Computed values

| Crystal | System | Theory | Remark | Shortest bond from adsorbate I to surface Hf [Å] | Largest change in iodine-carbon bond length on adsorption [Å] | Largest change in carbon-hydrogen bond length on adsorption [Å] | Largest change in d(C–C) from the free to the adsorbed molecule [Å] |
|---|---|---|---|---|---|---|---|
| EtI adsorbed on amorphous HfO2 with 6.7 OH per nm² | coverage 0.84 per nm², intact | r²SCAN+rVV10 | one small patch, and a learned potential made the glass | 3.52 | 0.017 | 0.006 | -0.003 |